Computed values

trigonal BaMgCu₂P₂ (P3̄m1), +1% isotropic strain within the (112̄0) plane by DFT-r2SCAN (remark: doubtful) → lowest zone-centre optic mode frequency (negative when imaginary) 84.21 1/cm
rhombohedral InGaAsSb (R3m) by r2SCAN+D3(BJ) → E_f -0.20 eV per atom
orthorhombic MgZnHg₂SeTe₃ (Pmm2) by DFT-HSE06 (remark: without LO-TO splitting) → highest optical phonon frequency at Γ 255 1/cm
orthorhombic AuGaSTe (I2₁2₁2₁) by MS-PBEl → volume 25.9 Å³/atom